transition-state theory on RPBE with r2SCAN+rVV10's prefactor predicts that an adsorbed Mo monomer on Ag(111) stretched biaxially by 3% (remark: not checked against measurements; only a scale, as the barrier is under 3 kT) has a rate per path of hopping in the easiest direction (25 °C) of 4.6e+11 s⁻¹, a rate per path of hopping in the easiest direction (100 °C) of 5.6e+11 s⁻¹, a rate per path of hopping in the easiest direction (250 °C) of 7e+11 s⁻¹ and a rate per path of hopping in the easiest direction (400 °C) of 7.9e+11 s⁻¹.

transition-state theory on RPBE with PBEsol's prefactor predicts that an Y adatom on Ru(10-10) (remark: the same calculation in r2SCAN+rVV10 missed its lab check on barriers; the program warned about an electronic state; the slab's magnetism may be an artefact) has a rate per path of hopping in the easiest direction (25 °C) of 1.7e+10 s⁻¹ and a rate per path of hopping in the easiest direction (100 °C) of 3.8e+10 s⁻¹.